Relaxed structures from a DFT study of SiH4 adsorbed on Si-terminated C54-TiSi2(111) precovered with 6.6 I per nm²

They can include metastable forms and reference structures, such as a clean host or a free molecule. Learned potentials proposed many of the starting structures, and made any amorphous part.

A slab (H4I9Si49Ti24), relaxed in rev-vdW-DF2 with the first 30 atoms held:
86
Lattice="11.8869 0 0 -3.2621 11.4608 0 0 0 27.5" pbc="T T F"
Si 0.07 2.651 6
Si 6.014 2.651 6
Si 2.945 6.471 6
Si 8.889 6.471 6
Si -0.123 10.292 6
Si 5.82 10.292 6
Si 3.042 1.896 6.934
Si 8.986 1.896 6.934
Si -0.026 5.716 6.934
Si 5.917 5.716 6.934
Si 2.849 9.536 6.934
Si 8.792 9.536 6.934
Ti 5.072 0.384 7.256
Ti 11.016 0.384 7.256
Ti 2.004 4.204 7.256
Ti 7.947 4.204 7.256
Ti -1.065 8.024 7.256
Ti 4.879 8.024 7.256
Ti -0.968 3.448 8.19
Ti 4.975 3.448 8.19
Ti 1.907 7.269 8.19
Ti 7.85 7.269 8.19
Ti -1.162 11.089 8.19
Ti 4.782 11.089 8.19
Si 1.062 1.936 8.512
Si 7.005 1.936 8.512
Si 3.937 5.757 8.512
Si 9.88 5.757 8.512
Si 0.868 9.577 8.512
Si 6.812 9.577 8.512
Si 3.97 1.222 9.434
Si 0.875 5.012 9.418
Si 6.842 5.029 9.439
Si -2.152 8.864 9.426
Si 9.888 1.224 9.456
Si 3.813 8.842 9.467
Si 2.889 3.471 9.73
Si 8.856 3.488 9.717
Si -0.172 7.262 9.69
Si 2.715 11.105 9.698
Si 8.628 11.136 9.728
Si 5.809 7.295 9.756
Si 5.903 2.692 10.486
Si 2.826 6.497 10.524
Si 8.735 6.509 10.485
Si -0.2 10.383 10.489
Si 0.003 2.662 10.662
Si 5.764 10.344 10.679
Ti 1.737 8.765 11.033
Ti 2.049 1.157 11.114
Ti -1.107 4.995 11.07
Ti 7.811 8.819 11.121
Ti 7.927 1.171 11.221
Ti 4.879 4.988 11.151
Ti 4.997 0.414 11.952
Ti 10.916 0.393 12.045
Ti 1.844 4.138 11.992
Ti 7.862 4.306 11.968
Ti 4.687 7.986 11.975
Ti -1.064 8.061 11.951
Si 3.668 10.275 12.012
Si 9.841 2.762 12.079
Si 0.845 6.466 12.128
Si 6.725 6.598 12.249
Si -2.182 10.322 12.156
Si 3.87 2.693 12.291
Si 6.193 2.561 12.834
Si 9.063 6.47 12.843
Si 0.199 10.089 12.819
Si 3.121 6.145 12.891
Si -0.111 3.112 13.312
Si 6.425 9.289 13.268
I 8.847 0.368 14.024
I 0.736 0.222 14.452
I 3.013 3.582 14.751
I -1.077 7.367 14.789
I 1.547 11.222 14.849
I 7.24 3.828 14.874
I 3.582 7.666 14.88
I 7.213 8.659 15.587
I -0.779 3.463 15.766
H 7.273 1.313 17.31
H 4.349 10.369 17.259
H 9.492 0.393 17.698
Si 8.034 0.181 17.914
H 7.742 0.109 19.373

A slab (H4I9Si49Ti24), relaxed in rev-vdW-DF2 with the first 30 atoms held:
86
Lattice="11.8869 0 0 -3.2621 11.4608 0 0 0 27.5" pbc="T T F"
Si 0.07 2.651 6
Si 6.014 2.651 6
Si 2.945 6.471 6
Si 8.889 6.471 6
Si -0.123 10.292 6
Si 5.82 10.292 6
Si 3.042 1.896 6.934
Si 8.986 1.896 6.934
Si -0.026 5.716 6.934
Si 5.917 5.716 6.934
Si 2.849 9.536 6.934
Si 8.792 9.536 6.934
Ti 5.072 0.384 7.256
Ti 11.016 0.384 7.256
Ti 2.004 4.204 7.256
Ti 7.947 4.204 7.256
Ti -1.065 8.024 7.256
Ti 4.879 8.024 7.256
Ti -0.968 3.448 8.19
Ti 4.975 3.448 8.19
Ti 1.907 7.269 8.19
Ti 7.85 7.269 8.19
Ti -1.162 11.089 8.19
Ti 4.782 11.089 8.19
Si 1.062 1.936 8.512
Si 7.005 1.936 8.512
Si 3.937 5.757 8.512
Si 9.88 5.757 8.512
Si 0.868 9.577 8.512
Si 6.812 9.577 8.512
Si 3.97 1.222 9.434
Si 0.875 5.012 9.418
Si 6.842 5.029 9.439
Si -2.152 8.864 9.426
Si 9.888 1.224 9.456
Si 3.813 8.842 9.467
Si 2.888 3.47 9.73
Si 8.857 3.488 9.717
Si -0.173 7.262 9.689
Si 2.715 11.104 9.698
Si 8.629 11.137 9.729
Si 5.809 7.295 9.757
Si 5.902 2.691 10.486
Si 2.826 6.498 10.524
Si 8.734 6.508 10.484
Si -0.201 10.383 10.489
Si 0.002 2.663 10.662
Si 5.765 10.345 10.68
Ti 1.737 8.765 11.033
Ti 2.049 1.157 11.113
Ti -1.107 4.995 11.069
Ti 7.813 8.819 11.123
Ti 7.927 1.172 11.22
Ti 4.878 4.988 11.152
Ti 4.998 0.415 11.952
Ti 10.916 0.393 12.046
Ti 1.844 4.138 11.992
Ti 7.862 4.308 11.967
Ti 4.687 7.987 11.976
Ti -1.062 8.062 11.951
Si 3.669 10.275 12.013
Si 9.84 2.762 12.078
Si 0.844 6.465 12.127
Si 6.724 6.598 12.248
Si -2.182 10.323 12.158
Si 3.869 2.692 12.291
Si 6.191 2.564 12.833
Si 9.062 6.474 12.842
Si 0.199 10.089 12.819
Si 3.12 6.146 12.891
Si -0.111 3.11 13.311
Si 6.426 9.286 13.269
I 8.845 0.368 14.027
I 0.733 0.218 14.456
I 3.009 3.583 14.75
I -1.078 7.36 14.787
I 1.544 11.222 14.849
I 7.233 3.831 14.873
I 3.573 7.674 14.879
I 7.212 8.653 15.588
I -0.786 3.458 15.764
H 4.34 10.382 17.239
H 7.297 1.33 17.293
H 9.489 0.376 17.753
Si 8.02 0.183 17.917
H 7.678 0.105 19.365

A slab (H4I9Si49Ti24), relaxed in rev-vdW-DF2 with the first 30 atoms held:
86
Lattice="11.8869 0 0 -3.2621 11.4608 0 0 0 27.5" pbc="T T F"
Si 0.07 2.651 6
Si 6.014 2.651 6
Si 2.945 6.471 6
Si 8.889 6.471 6
Si -0.123 10.292 6
Si 5.82 10.292 6
Si 3.042 1.896 6.934
Si 8.986 1.896 6.934
Si -0.026 5.716 6.934
Si 5.917 5.716 6.934
Si 2.849 9.536 6.934
Si 8.792 9.536 6.934
Ti 5.072 0.384 7.256
Ti 11.016 0.384 7.256
Ti 2.004 4.204 7.256
Ti 7.947 4.204 7.256
Ti -1.065 8.024 7.256
Ti 4.879 8.024 7.256
Ti -0.968 3.448 8.19
Ti 4.975 3.448 8.19
Ti 1.907 7.269 8.19
Ti 7.85 7.269 8.19
Ti -1.162 11.089 8.19
Ti 4.782 11.089 8.19
Si 1.062 1.936 8.512
Si 7.005 1.936 8.512
Si 3.937 5.757 8.512
Si 9.88 5.757 8.512
Si 0.868 9.577 8.512
Si 6.812 9.577 8.512
Si 3.967 1.228 9.438
Si 0.876 5.013 9.403
Si 6.847 5.034 9.431
Si -2.172 8.863 9.409
Si 3.822 8.854 9.438
Si 9.882 1.232 9.452
Si 2.891 3.467 9.734
Si 8.855 3.495 9.685
Si -0.188 7.271 9.728
Si 5.786 7.277 9.722
Si 2.719 11.093 9.708
Si 8.613 11.157 9.691
Si 5.904 2.688 10.493
Si 2.851 6.493 10.508
Si 8.727 6.505 10.511
Si -0.124 10.416 10.563
Si 0.029 2.683 10.666
Si 5.73 10.368 10.657
Ti -1.103 4.995 11.03
Ti 1.805 8.747 11.024
Ti 7.721 8.813 11.039
Ti 2.031 1.153 11.136
Ti 4.886 4.975 11.127
Ti 7.917 1.187 11.231
Ti 7.802 4.232 11.905
Ti 5.005 0.4 11.97
Ti 10.91 0.395 11.975
Si 9.854 2.777 12.032
Ti 1.876 4.189 11.999
Ti 4.785 8.031 11.975
Si -2.208 10.256 11.958
Si 3.676 10.266 12.05
Si 0.86 6.497 12.124
Si 6.793 6.56 12.194
Ti -1.098 8.026 12.223
Si 3.858 2.684 12.286
Si 9.116 6.235 12.832
Si 6.177 2.532 12.856
Si 3.119 6.268 12.876
Si 0.359 9.982 12.883
Si 6.489 9.503 13.223
Si -0.17 3.349 13.273
H -2.128 8.576 13.602
H -0.278 7.277 13.677
I 8.897 0.482 14.006
I 0.978 0.432 14.098
I 2.969 3.558 14.729
I 4.298 7.389 14.832
I 7.154 3.813 14.905
Si -1.136 8.043 14.935
I 1.707 11.224 14.857
H 9.774 7.054 15.466
H -1.257 9.415 15.509
I 7.379 9.049 15.584
I -0.863 3.712 15.685
I 0.867 7.336 16.381

A slab (H4I9Si49Ti24), relaxed in rev-vdW-DF2 with the first 30 atoms held:
86
Lattice="11.8869 0 0 -3.2621 11.4608 0 0 0 27.5" pbc="T T F"
Si 0.07 2.651 6
Si 6.014 2.651 6
Si 2.945 6.471 6
Si 8.889 6.471 6
Si -0.123 10.292 6
Si 5.82 10.292 6
Si 3.042 1.896 6.934
Si 8.986 1.896 6.934
Si -0.026 5.716 6.934
Si 5.917 5.716 6.934
Si 2.849 9.536 6.934
Si 8.792 9.536 6.934
Ti 5.072 0.384 7.256
Ti 11.016 0.384 7.256
Ti 2.004 4.204 7.256
Ti 7.947 4.204 7.256
Ti -1.065 8.024 7.256
Ti 4.879 8.024 7.256
Ti -0.968 3.448 8.19
Ti 4.975 3.448 8.19
Ti 1.907 7.269 8.19
Ti 7.85 7.269 8.19
Ti -1.162 11.089 8.19
Ti 4.782 11.089 8.19
Si 1.062 1.936 8.512
Si 7.005 1.936 8.512
Si 3.937 5.757 8.512
Si 9.88 5.757 8.512
Si 0.868 9.577 8.512
Si 6.812 9.577 8.512
Si 3.97 1.222 9.435
Si 0.876 5.012 9.418
Si 6.843 5.029 9.44
Si -2.152 8.863 9.426
Si 9.889 1.225 9.456
Si 3.813 8.842 9.467
Si 2.889 3.471 9.729
Si 8.856 3.489 9.717
Si -0.172 7.262 9.691
Si 2.715 11.105 9.699
Si 8.628 11.136 9.728
Si 5.809 7.295 9.757
Si 5.903 2.692 10.487
Si 2.826 6.497 10.522
Si 8.735 6.508 10.486
Si -0.199 10.384 10.489
Si 0.003 2.663 10.66
Si 5.763 10.346 10.678
Ti 1.738 8.765 11.034
Ti 2.048 1.157 11.115
Ti -1.107 4.995 11.07
Ti 7.809 8.819 11.122
Ti 7.927 1.172 11.222
Ti 4.879 4.988 11.151
Ti 4.998 0.414 11.953
Ti 10.915 0.393 12.043
Ti 1.846 4.139 11.99
Ti 7.861 4.305 11.967
Ti 4.689 7.988 11.976
Ti -1.065 8.06 11.953
Si 3.669 10.275 12.014
Si 9.841 2.763 12.078
Si 0.844 6.466 12.129
Si -2.183 10.321 12.152
Si 3.87 2.693 12.291
Si 6.724 6.597 12.251
Si 6.193 2.561 12.835
Si 9.061 6.471 12.845
Si 0.199 10.089 12.818
Si 3.12 6.149 12.888
Si -0.107 3.111 13.306
Si 6.422 9.303 13.268
I 8.848 0.373 14.028
I 0.746 0.229 14.442
I 3.012 3.585 14.748
I -1.069 7.377 14.793
I 7.229 3.821 14.881
I 3.593 7.658 14.882
I 1.557 11.224 14.851
I 7.208 8.689 15.59
I -0.772 3.471 15.757
H 8.436 5.667 17.425
H -1.211 6.121 18.264
Si 9.221 6.341 18.499
H 8.93 7.803 18.477
H 8.836 5.778 19.824

A slab (H4I9Si49Ti24), relaxed in rev-vdW-DF2 with the first 30 atoms held:
86
Lattice="11.8869 0 0 -3.2621 11.4608 0 0 0 27.5" pbc="T T F"
Si 0.07 2.651 6
Si 6.014 2.651 6
Si 2.945 6.471 6
Si 8.889 6.471 6
Si -0.123 10.292 6
Si 5.82 10.292 6
Si 3.042 1.896 6.934
Si 8.986 1.896 6.934
Si -0.026 5.716 6.934
Si 5.917 5.716 6.934
Si 2.849 9.536 6.934
Si 8.792 9.536 6.934
Ti 5.072 0.384 7.256
Ti 11.016 0.384 7.256
Ti 2.004 4.204 7.256
Ti 7.947 4.204 7.256
Ti -1.065 8.024 7.256
Ti 4.879 8.024 7.256
Ti -0.968 3.448 8.19
Ti 4.975 3.448 8.19
Ti 1.907 7.269 8.19
Ti 7.85 7.269 8.19
Ti -1.162 11.089 8.19
Ti 4.782 11.089 8.19
Si 1.062 1.936 8.512
Si 7.005 1.936 8.512
Si 3.937 5.757 8.512
Si 9.88 5.757 8.512
Si 0.868 9.577 8.512
Si 6.812 9.577 8.512
Si 3.982 1.224 9.434
Si 9.877 1.222 9.448
Si 0.92 5.012 9.416
Si 6.864 5.032 9.417
Si 3.82 8.832 9.438
Si -2.149 8.857 9.402
Si 8.877 3.487 9.639
Si 2.919 3.481 9.732
Si 5.766 7.268 9.696
Si 2.705 11.089 9.697
Si 8.615 11.167 9.677
Si -0.161 7.263 9.764
Si 5.892 2.645 10.514
Si 0.01 2.666 10.648
Si 8.881 6.596 10.553
Si 2.905 6.403 10.735
Si -0.094 10.444 10.712
Si 5.719 10.364 10.652
Ti -1.065 4.978 10.999
Ti 1.799 8.749 10.962
Ti 7.718 8.829 11.041
Ti 2.02 1.192 11.089
Ti 5.008 4.938 11.233
Ti 7.917 1.186 11.273
Ti 7.814 4.197 11.763
Ti 5.025 0.435 11.942
Ti 4.768 7.986 11.926
Si -2.209 10.283 11.855
Ti 10.892 0.385 11.96
Si 9.844 2.767 12.004
Ti 1.844 4.144 11.967
Si 6.936 6.551 12.075
Si 3.689 10.247 12.055
Si 0.901 6.448 12.171
Ti -1.209 7.967 12.171
Si 3.899 2.706 12.284
Si 9.208 5.969 12.893
Si 6.226 2.634 12.976
Si 0.634 9.628 12.984
Si -0.213 3.419 13.231
Si 6.443 9.465 13.212
Si 2.531 7.852 13.302
H -2.322 8.68 13.574
H -0.413 7.34 13.809
I 1.002 0.39 14.02
I 5.119 6.134 14.027
I 8.945 0.444 14.051
I 2.726 3.626 14.643
I 1.428 11.357 14.721
Si -1.527 8.028 14.762
I 6.619 2.978 15.548
I -1.004 3.956 15.606
H 9.86 6.908 15.597
I 7.37 8.915 15.603
H -0.986 9.136 15.594
I 2.074 7.637 15.792

A slab (H4I9Si49Ti24), relaxed in rev-vdW-DF2 with the first 30 atoms held:
86
Lattice="11.8869 0 0 -3.2621 11.4608 0 0 0 27.5" pbc="T T F"
Si 0.07 2.651 6
Si 6.014 2.651 6
Si 2.945 6.471 6
Si 8.889 6.471 6
Si -0.123 10.292 6
Si 5.82 10.292 6
Si 3.042 1.896 6.934
Si 8.986 1.896 6.934
Si -0.026 5.716 6.934
Si 5.917 5.716 6.934
Si 2.849 9.536 6.934
Si 8.792 9.536 6.934
Ti 5.072 0.384 7.256
Ti 11.016 0.384 7.256
Ti 2.004 4.204 7.256
Ti 7.947 4.204 7.256
Ti -1.065 8.024 7.256
Ti 4.879 8.024 7.256
Ti -0.968 3.448 8.19
Ti 4.975 3.448 8.19
Ti 1.907 7.269 8.19
Ti 7.85 7.269 8.19
Ti -1.162 11.089 8.19
Ti 4.782 11.089 8.19
Si 1.062 1.936 8.512
Si 7.005 1.936 8.512
Si 3.937 5.757 8.512
Si 9.88 5.757 8.512
Si 0.868 9.577 8.512
Si 6.812 9.577 8.512
Si 3.986 1.239 9.431
Si 0.896 5.038 9.425
Si 6.835 5.026 9.425
Si -2.157 8.86 9.415
Si 9.883 1.201 9.457
Si 3.814 8.851 9.459
Si 2.927 3.475 9.734
Si 8.83 3.476 9.707
Si -0.179 7.285 9.697
Si 2.705 11.107 9.709
Si 8.631 11.116 9.734
Si 5.816 7.288 9.756
Si 0.011 2.757 10.524
Si 2.85 6.534 10.545
Si 8.723 6.488 10.472
Si -0.206 10.409 10.495
Si 5.938 2.658 10.608
Si 5.74 10.306 10.672
Ti -1.089 5.015 11.045
Ti 1.729 8.795 11.014
Ti 2 1.185 11.082
Ti 4.891 4.967 11.144
Ti 7.818 8.796 11.113
Ti 7.976 1.149 11.211
Ti 4.988 0.464 11.973
Ti 1.851 4.192 11.999
Ti 7.88 4.203 11.982
Ti -1.066 8.03 12.018
Ti 4.688 7.99 11.951
Si 3.656 10.287 12.03
Ti 10.9 0.267 12.101
Si 9.958 2.749 12.13
Si 0.883 6.502 12.103
Si 3.853 2.7 12.159
Si -2.126 10.334 12.182
Si 6.698 6.546 12.268
Si 8.998 6.479 12.807
Si 0.231 10.059 12.831
Si 0.348 2.322 12.921
Si 3.216 6.07 12.895
Si 5.971 2.965 13.172
Si 6.42 9.235 13.275
I 8.808 0.306 14.034
I 0.597 0.032 14.731
I 9.087 3.875 14.668
I -0.84 7.533 14.843
I 3.525 7.61 14.849
I 1.458 11.264 14.836
I 1.296 3.884 14.857
I 5.333 3.562 15.6
I 7.183 8.464 15.568
H 4.234 10.107 17.067
H 7.83 1.052 17.201
Si 4.142 11.301 17.958
H 5.996 0.009 18.414
H 5.035 11.105 19.135
